{"compound": "Zn4S3Te", "space_group": "#38", "system": "antimony on the tellurium site (Sb_Te), on 1 of 4 sublattice sites", "method": "r²SCAN+D3(BJ)-ATM", "calculated gap between filled and empty levels [eV]": 0.000}
{"compound": "Ti3V", "system": "(110) film, about 11 Å thick, with Ta for the outermost Ti", "method": "HSE06", "density of states within about 0.2 eV of the Fermi level [states/eV per atom]": 1.040}
{"compound": "TiCu2Te3", "system": "iodine on the tellurium site (I_Te) (next to 3 Cu and 2 Ti) in a sheet, 8.33% I doping", "method": "r2SCAN", "density of states within about 0.4 eV of the Fermi level [states/eV per atom]": 0.444}
{"compound": "IrSbAs", "space_group": "P21/c", "system": "(100) surface, 11.6 Å film", "method": "r²SCAN+D3(BJ)-ATM", "remark": "doubtful: the gap is so narrow that the bands may be crossed or inverted", "calculated smallest direct gap [eV]": 0.274}
{"compound": "Cd6ZnS7", "space_group": "I-4m2", "system": "neutral S vacancy (site 1 of 4), 28-atom cell, from the pure elements", "method": "HSE06", "formation energy [eV]": 2.91}
{"compound": "Rh6WV", "space_group": "#187", "system": "niobium on the vanadium site (Nb_V), on 1 of 6 sublattice sites", "method": "HSE06", "remark": "doubtful: it includes the strain energy of another functional's geometry", "substitution energy [eV]": -0.77}
{"compound": "NbSiSe", "space_group": "#129", "method": "rVV10", "lowest optical phonon at the zone centre (negative if imaginary) [cm⁻¹]": 87.11}
{"compound": "SnNiSc(110) slab", "space_group": "#216", "system": "thickness t = 10.8 Å", "method": "LDA", "surface energy [J/m2]": 1.69}
{"compound": "La4MgCaSe5S", "space_group": "#6", "method": "r2SCAN", "volume [Å³/atom]": 26.4}
{"compound": "ZrTa2NbN4", "space_group": "P4mm", "system": "(110) surface, 11.0 Å film", "method": "HSE06", "remark": "doubtful: it includes the strain energy of another functional's geometry", "surface energy [J/m2]": 1.25}
{"compound": "AlGaBi2O8", "space_group": "Immm", "method": "MACE-MPA-0 (machine-learned potential)", "shear modulus (Hill average) [GPa]": 78.55, "Young's modulus (Hill average) [GPa]": 203.5, "highest zone-centre vibration of the computed cell [cm⁻¹]": 613.7, "energy of mixing from GaBiO4 and AlBiO4 in the Cmmm structure [meV/atom]": 1.405, "Poisson's ratio (Hill average)": 0.295, "longitudinal speed of sound in a polycrystal [km/s]": 6.066}
{"compound": "CdHgZn2Te4", "space_group": "Pmm2", "system": "neutral Zn-on-Cd antisite, 32-atom cell", "method": "HSE06", "calculated widest gap near the Fermi level [eV]": 1.292, "calculated gap between filled and empty levels [eV]": 1.292}
{"compound": "SnRh2Y5", "space_group": "#69", "system": "neutral tin vacancy (V_Sn), 32-atom host supercell", "method": "PBEsol", "density of states within about 0.4 eV of the Fermi level [states/eV per atom]": 0.918}
{"compound": "Ga2GeTe", "space_group": "I-42d", "system": "(110) surface, 12.6 Å film", "method": "PBEsol", "surface energy [J/m2]": 0.59}
{"compound": "Hf4N5", "space_group": "#87", "system": "neutral nitrogen vacancy (V_N) (4-fold site), 36-atom host supercell", "method": "r²SCAN+SOC", "density of states within about 0.4 eV of the Fermi level [states/eV per atom]": 0.235}
{"compound": "MoTiZr3C5", "space_group": "#8", "system": "neutral carbon vacancy (V_C) (site 5 of 5), vs. pure elements, 30 atoms/cell", "method": "TM", "remark": "doubtful: it includes the strain energy of another functional's geometry", "formation energy [eV]": -0.50}
{"compound": "MnMgC2O6", "space_group": "#148", "system": "fluorine on the oxygen site (F_O), on 1 of 18 sublattice sites", "method": "r²SCAN+rVV10", "calculated widest gap near the Fermi level [eV]": 2.631, "calculated gap between filled and empty levels [eV]": 2.631}
{"compound": "chalcopyrite GaAlAs2", "space_group": "I-42d", "system": "(110) surface, 6.0 Å film", "method": "LDA", "calculated band gap [eV]": 0.35}
{"compound": "Ba2MgF6", "system": "(100) film, about 8 Å thick (on the ordered crystal's own axes)", "method": "HISS", "electron affinity [eV]": 1.03}
{"compound": "AlPtLaSi2", "space_group": "#107", "method": "r²SCAN+SOC", "formation energy [eV/atom]": -0.87}
{"compound": "CaSb2O4", "space_group": "#12", "method": "r²SCAN+D3(BJ)", "lattice constant a [Å]": 19.00, "lattice constant b [Å]": 4.082, "lattice constant c [Å]": 5.962}
{"compound": "RuY3Ba", "system": "(001) slab, ~13 Å thick, indexed on the ordered crystal's axes, outermost Ba replaced by Ca", "method": "r2SCAN", "density of states within about 0.2 eV of the Fermi level [states/eV per atom]": 0.765, "spin polarisation near the Fermi level [%]": -0.10, "largest spin moment on one atom [μB]": 0.155}
{"compound": "Cu3Ag(11-20) slab", "space_group": "#166", "system": "thickness t = 4.0 Å", "method": "PBEsol", "density of states within about 0.2 eV of the Fermi level [states/eV per atom]": 0.347}
{"compound": "NbAlMg4O8", "space_group": "#216", "system": "neutral aluminum vacancy (V_Al), 56-atom host supercell", "method": "PBEsol", "net spin moment of the cell [μB]": 3, "largest spin moment on one atom [μB]": 0.541}